Calculated properties

When SiCl<sub>4</sub> adsorbed on H-terminated 4H-SiC(0001), with one H on each top Si atom (adsorbed as the whole molecule, 1.02 per square nanometre) is calculated with r²SCAN+rVV10 (remark: not checked against measurements), the adsorption energy (negative if bound) is -0.28 eV.
We ran rev-vdW-DF2 on dicobalt hexacarbonyl tert-butylacetylene adsorbed on bare cubic TaN(100), distorted (adsorbed as the whole molecule, 0.65 per square nanometre) (remark: the same calculation in r2SCAN+rVV10 missed its lab check; partly dissociated, with a bond stretched by over 18%; the thin slab distorts; the surface is metastable, as it has a lower form) and found that its adsorption energy (negative if bound) is -4.46 eV.
We ran ωB97M-V//r²SCAN+rVV10 on TaF5 adsorbed on α-cristobalite SiO2(101) with 4.9 single silanols per nm² (coverage 0.61 per nm², intact) (remark: the same calculation in r2SCAN+rVV10 missed its lab check; counts from the monomer, though the vapour can be largely dimers) and found that its adsorption energy (negative if bound) is -1.35 eV.
We ran optB88-vdW//rev-vdW-DF2 on cyclo[CH2CH2CH2CH2CHCH] adsorbed on Al-terminated RuAl(100) (remark: the same calculation in rev-vdW-DF2 missed its lab check) and found that its adsorption energy (negative if bound) is -0.95 eV and its formation energy (against CH4(g) and H2(g)) is 4.26 eV.